Simulation summary

intermetallic Zn6Al (P4/nbm, No. 125) / r²SCAN / nearest neighbours (Zn–Zn) 2.40 Å / nearest neighbours (Zn–Al) 2.84 Å
intermetallic CaAuInGa (Cmc21, No. 36) / r²SCAN / colour CIELAB (L*) 80 / colour CIELAB (a*) 0.00 / colour CIELAB (b*) -2 / colour CIELAB (C*) 2
Ba2Pd2Cu (Immm) / r²SCAN / mean Bader basin volume (Ba) 27.3 Å³ / mean Bader basin volume (Pd) 25.8 Å³ / mean Bader basin volume (Cu) 21.5 Å³
intermetallic SrTiNi2 (P4/mmm, No. 123) / r²SCAN / width of hyperbolic range 0.00 eV / mean interband ε2 from 800 to 2500 nm 37
intermetallic LaSc5Al3 (P63/mcm, No. 193) / r²SCAN / colour CIELAB (L*) 75 / colour CIELAB (a*) 1 / colour CIELAB (b*) -2 / colour CIELAB (C*) 2
Y6CTe3S2 (C2/m, No. 12) / r²SCAN / colour CIELAB (L*) 62 / colour CIELAB (a*) -5 / colour CIELAB (b*) 7 / colour CIELAB (C*) 8
Ba2Cu2Zn3 (C2/m) / r²SCAN / volume 22.7 Å³/atom
Ti6TaAl5 (Cmmm) / r²SCAN / permittivity at 633 nm (ε1) -0.35 / permittivity at 633 nm (ε2) 29